The recoil ejection of OH from the surface of surface of amorphous HfO₂, initially bare, with 0.8 HBr per nm² added (kick along the outward normal to the group OH as a whole, which has 2 O-Hf bonds to the surface and whose O lies 1.17 Å below the highest atom, 1.19 nm² cell at 0 K, one trajectory after a recoil of 8.44 eV) was studied in r2SCAN molecular dynamics (remark: a learned potential made the glass), where its rise of the OH (at 5.62 fs) equals 0.54 Å, its rise of the OH (at 11.84 fs) equals 1.07 Å, its rise of the OH (at 17.74 fs) equals 1.50 Å, its rise of the OH (at 25.74 fs) equals 2.00 Å, its rise of the OH (at 36.02 fs) equals 2.52 Å and its rise of the OH (at 47.8 fs) equals 3.00 Å.